Calculated properties

LaGd4N5 in R-3m / r2SCAN / average volume per atom: 16.0 Å3/atom
Cu2SnTe3 in Cc / HSE06 / theoretical lowest direct bandgap: 0.33 eV
Ta3Co2SiB2 in Cmcm / PBE / net spin moment: 0.00 μ_B/atom
Bi4MnSe7 in C2/m / r²SCAN+rVV10 / net spin moment: 0.00 μ_B/atom
BaSeO3 in P213 / PBE / net spin moment: 0.00 μ_B/atom
CoBe5 in F-43m / PBE / formation energy: -0.19 eV atom⁻¹
KAg2AsO4 in I-42m / AFQMC on cohesion (with the RPA's size correction) / auxiliary-field QMC cohesive energy E_coh: 3.78 eV atom⁻¹ / correlation share of E_coh: 51 %
Li2ZnO2 in P-4m2 / r2SCAN / bulk modulus: 113 GPa